compound	symmetry	system	functional	remark	result
WGeSi	I4mm	Al substituting for Ge, 1 in 9	rev-vdW-DF2	-	D(E) averaged from about 0.4 eV below to about 0.4 eV above E$_F$ 0.223 states/eV per atom
monoclinic N$_6$Nb$_5$Ta	Cm, monoclinic	tin on the niobium site (site 1 of 5), sublattice concentration 1/15	DFT (PBEsol)	-	D(E) averaged from about 0.4 eV below to about 0.4 eV above E$_F$ 0.247 states/eV per atom
tetragonal CoSi$_2$TiZr	I$\bar{4}$m2, tetragonal	tantalum on the titanium site, 11.1% Ta doping	DFT (PBEsol)	-	D(E) averaged from about 0.4 eV below to about 0.4 eV above E$_F$ 0.859 states/eV per atom; spin polarization near E$_F$ 17.64 %; total spin magnetic moment of the cell 9.243 Bohr magnetons; largest atomic spin magnetic moment 0.758 Bohr magnetons
tetragonal Mo$_3$N$_4$Ta$_3$	P4mm, tetragonal	-	revPBE	-	D(E) averaged from about 0.4 eV below to about 0.4 eV above E$_F$ 0.352 states/eV per atom
trigonal CNNb$_2$	P$\bar{3}$m1, trigonal	neutral carbon vacancy defect, 36-atom simulation cell, +2% equibiaxial strain parallel to (0001)	DFT (PBE)	-	D(E) averaged from about 0.4 eV below to about 0.4 eV above E$_F$ 0.439 states/eV per atom
CsTaTe3	P6_3/mmc, No. 194	Rb atom occupying a Cs lattice site (Rb_Cs), 1 out of 6	DFT (PBE)	doubtful: the cells may differ in a second way, such as a distortion that only some of them made, so their differences needn't come from the stated change	D(E) averaged from about 0.4 eV below to about 0.4 eV above E$_F$ 0.390 states/eV per atom
monoclinic As$_3$PZr$_2$	Pm, monoclinic	neutral arsenic vacancy defect (site 5 of 6), supercell of 24 atoms	DFT (PBE)	-	D(E) averaged from about 0.4 eV below to about 0.4 eV above E$_F$ 0.313 states/eV per atom
tetragonal IPPd$_8$	P$\bar{4}$, tetragonal	-	DFT (PBE)	-	D(E) averaged from about 0.4 eV below to about 0.4 eV above E$_F$ 0.530 states/eV per atom
monoclinic AuHf$_4$Zn	C2/m, monoclinic	-	DFT (r2SCAN)	-	D(E) averaged from about 0.4 eV below to about 0.4 eV above E$_F$ 0.498 states/eV per atom
alpha-thorium disilicide	-	neutral silicon vacancy defect, supercell of 30 atoms	DFT (PBEsol)	-	D(E) averaged from about 0.4 eV below to about 0.4 eV above E$_F$ 0.672 states/eV per atom
tetragonal HfN$_2$Zr	P4/mmm, tetragonal	fluorine on the nitrogen site (next to 2 Hf and 4 Zr), doped at 1 in 16, biaxially strained by +1% in the (001) plane	DFT (r2SCAN)	-	D(E) averaged from about 0.4 eV below to about 0.4 eV above E$_F$ 0.304 states/eV per atom
WC-type niobium nitride	P$\bar{6}$m2, hexagonal	tantalum on the niobium site, 12.5% Ta doping	DFT (PBE)	-	D(E) averaged from about 0.4 eV below to about 0.4 eV above E$_F$ 0.118 states/eV per atom